DFT results

compound & symmetry & case & method & remark & result \\
\hline
wurtzite aluminum nitride & - & manganese at the aluminum position, charge 0, spin 2, about C3v symmetry, nucleus: N with 3 Al at 1.86 to 1.89 Å and 1 Mn at 1.99 Å, 1.99 Å from the atom with the most spin, mean of 3 alike & hybrid DFT (HSE06) & - & ¹⁴N Fermi contact hyperfine constant 1.75 MHz; nitrogen-14 anisotropic hyperfine parameter (A∥ − a)/2 -0.68 MHz; ¹⁴N quadrupole coupling constant e²qQ/h 0.60 MHz; asymmetry parameter of the electric-field-gradient (EFG) tensor 0.03; Voronoi spin population of the atom 0.062 electrons; integrated s spin density inside the atomic PAW sphere 0.002 electrons \\
GaAl$_3$P$_4$ & P$\bar{4}$3m & iron at the gallium position, chemically ordered alloy & DD-RSH-CAM & this method missed its lab check on levels & FWHM at 300 K of the luminescence from electron capture by a centre of charge 0 0.24 eV \\
bare (0001)-oriented Ru & - & band of the symmetric C-H stretch of CH3 bonded to Al and Ru (one mode per cell) at the reacting site after the step AlMe3 → AlMe2* + Me*, A$_{cell}$ = 1.0 nm² & rev-vdW-DF2 & such values missed their lab check in r2SCAN+rVV10; the product may have lower forms & harmonic wavenumber 2827 cm⁻¹ \\
SiH$_4$/Si-terminated NbSi$_2$(10$\bar{1}$2) with an F precoverage of 16.3 nm⁻² & - & lateral cell area: 1.53 nm² & rev-vdW-DF2 & the surface itself rearranges; it may split as it lands; the layer has a lower arrangement that the search missed; may include a further rebuilding of the surface & d_Si–H of the adsorbed species 1.49 Å \\
hydroxylated monoclinic HfO2(-111), with 2.3 terminal OH and 2.3 bridging OH per nm² & - & ordered monolayer of the aminosilane C8H21NSi (O-H* + R-SiMe2(NMe2) → O-SiMe2R* + HNMe2, R = butyl), 2.29 molecules per nm², 1 per cell & optB88-vdW on rev-vdW-DF2 geometries & not checked against measurements & average reaction energy per adsorbate (uncoated surface and gas as reference, negative = favourable) -1.42 eV \\
4H-silicon carbide & P6$_3$mc & vanadium at the silicon position next to chlorine at the carbon position, 4H polytype, charge -1, spin 3/2, on the hexagonal site of C and the hexagonal site of Si, about Cs symmetry, nucleus: C with 4 Si at 1.87 to 1.90 Å, 3.3 Å from the atom with the most spin, mean of 2 alike & hybrid DFT (HSE06) & - & isotropic HFCC for ¹³C 5.55 MHz; dipolar ¹³C hyperfine coupling constant T (A∥ = a$_{iso}$ + 2T) 1.07 MHz; Voronoi spin population of the atom 0.027 electrons; integrated s spin density inside the atomic PAW sphere 0.003 electrons; net p-electron spin within the atom's projector augmented-wave sphere 0.009 electrons \\
AlAs & F-43m & recoiling Al atom, bonded to 4 As, 144-atom cell at 0 K, kicked about 3° off [-1-1-1], 68° from pointing at a bonded neighbour, on a line that passes 2.1 Å from the As atom 4.2 Å ahead, one trajectory after a recoil of 9.09 eV & DFT (r2SCAN) & not checked against measurements & trajectory's peak potential energy above that of the defect-free crystal 7.99 eV \\
ZB gallium arsenide & - & nitrogen at the arsenic position next to magnesium at the gallium position, charge -1, C3v symmetry, local vibrational mode: the 2nd highest of 3, mainly a stretch of Mg-N & RPBE at r2SCAN's lattice & - & harmonic wavenumber for a supercell of 64 lattice sites with single-k-point sampling 501 cm⁻¹ \\
Al2O3 on Al0.25Ga0.75N(0001) & - & O atom (bonded to 2 Al at 1.77 Å and 1 Ga at 2.01 Å; 2.3 Å from the defect's centre; 0.9 Å into the amorphous Al2O3 from the interface at the Ga face (0001) of Al0.25Ga0.75N) at interstitial H (charge -1; 0.3 Å into the amorphous Al2O3 from the interface at the Ga face (0001) of Al0.25Ga0.75N) in a stack & hybrid DFT (HSE06) & one small model of the interface; the glass has partly ordered & ground-state intrinsic atomic orbital charge q$_{IAO}$ of O -0.89 e \\
Mo (molybdenum) & Im$\bar{3}$m & (100) cleavage through a layer of substitutional Ag on Mo sites, Ag areal density 2.52 nm⁻², i.e. 1 per 4 in-plane primitive cells, uncharged cell, interlayer spacing 1.58 Å at the cut & DFT (r2SCAN) & r2SCAN probably overstates the clean faces' magnetism & traction at a rigid opening displacement of 0.25 Å 25.5 GPa; traction at a rigid opening displacement of 0.45 Å 34.6 GPa; traction at a rigid opening displacement of 0.65 Å 36.8 GPa; traction at a rigid opening displacement of 0.9 Å 34.1 GPa; traction at a rigid opening displacement of 1.4 Å 24.3 GPa; traction at a rigid opening displacement of 2.2 Å 10.8 GPa \\
surface decomposition Al(C$_2$H$_5$)* → Al* + C$_2$H$_5$* on Ni$_2$Al$_3$(10$\bar{1}$1) terminated by aluminum & - & - & harmonic transition-state theory on rev-vdW-DF2 & this method missed its lab check on barriers; the barrier may be too low, as DFT didn't follow the whole path & log10 of the forward rate constant in s⁻¹ at 200 °C 5.5; log10 of the forward rate constant in s⁻¹ at 300 °C 6.7; log10 of the forward rate constant in s⁻¹ at 400 °C 7.6; log10 of the reverse rate coefficient in s⁻¹ per surface site at 300 °C, for unit coverages of the reacting species 4.3 \\
ZnInGaO4 & R3m & As on O's site, ordered model, (1 Ga + 3 Zn)-coordinated O site, neutral, 1 unpaired electron, 1e20 defects/cm³ & r2SCAN + T-matrix and Boltzmann transport & this method missed its lab check; leaves out scattering by the defect's spin or reorientation; the real, disordered material conducts heat much less well & avg. phonon-defect scattering rate (ΔM only, f = 0.5 THz) 0.0043 ns⁻¹; avg. phonon-defect scattering rate (ΔM only, f = 1 THz) 0.075 ns⁻¹; avg. phonon-defect scattering rate (ΔM only, f = 1.5 THz) 0.46 ns⁻¹; avg. phonon-defect scattering rate (ΔM only, f = 2 THz) 1.9 ns⁻¹; avg. phonon-defect scattering rate (ΔM only, f = 3 THz) 12 ns⁻¹; avg. phonon-defect scattering rate (ΔM only, f = 4 THz) 23 ns⁻¹ \\